## nickel dibromide (NiBr2) (Pa-3, no. 205)
PBEsol results
remark: not the ground state; doubtful
D_calc: 6.327 g cm⁻³
mean nearest-neighbor separation: 2.502 Å
unit-cell parameter a: 6.122 Å
average Ni-site bond length (6 nearest neighbors): 2.502 Å
measured: NiBr2 (phase not stated): density = 5.042 g/cm³ (second of two forms, not specified which, pycnometry)

## VTiN2 (C2/m, no. 12), +0.75% uniaxial strain parallel to [001]
PBEsol results
computed E_g: 0.00 eV

## Ag5Hf2 (I4/mmm, no. 139)
LDA results
density of states N(E) averaged over approximately E_F ± 0.2 eV: 0.359 states/eV per atom

## Cu3Mg5 (Cmmm, no. 65)
MACE-MPA-0 (machine-learned potential) results
remark: without LO-TO splitting
highest phonon wavenumber at q = 0 (without LO–TO splitting): 337 1/cm

## InBa3O4F (I4/mcm, no. 140)
r2SCAN results
ΔH_f: -2.82 eV/atom

## Ti3ScP2 (I4mm, no. 107)
MS-PBEl results
density of states N(E) averaged over approximately E_F ± 0.2 eV: 0.762 states/eV per atom

## NpS2 (P4/nmm, no. 129)
MACE-MPA-0 (machine-learned potential) results
VRH shear modulus G: 42.36 GPa
VRH-averaged elastic modulus E: 109.2 GPa
elastic tensor component C11: 140.7 GPa
elastic tensor component C12: 50.72 GPa
elastic tensor component C13: 60.46 GPa
elastic tensor component C33: 155.7 GPa

## 1T-PdSe2 (P-3m1), -1.2% uniaxial strain along [0001]
HSE12s results
computed E_g: 0.00 eV
measured: unstrained PdSe2 (distorted pyrite-type orthorhombic, Pbca): band gap = 0.4 eV

## FeNi2Se4 (C2/m), spins up-up-down
LDA results
remark: doubtful: it includes the strain energy of another functional's geometry
ΔE vs. the FM-start solution: 3.113 meV per Fe atom

## Al2GaInCu4S8 (Amm2, no. 38), under uniaxial strain of +2% in the [100] direction, other dimensions fixed
r2SCAN results
mean nearest-neighbor separation: 2.303 Å
minimum first-shell distance around In: 2.477 Å
d_max from In to its first coordination shell: 2.482 Å

## Cu3BrI2 (Imm2, no. 44)
PBEsol results
remark: without LO-TO splitting
highest phonon wavenumber at q = 0 (without LO–TO splitting): 167 1/cm

## In5N4Sb (R3m, no. 160)
MACE-MPA-0 (machine-learned potential) results
lowest optical phonon frequency at Γ (imaginary shown as negative): 25.22 1/cm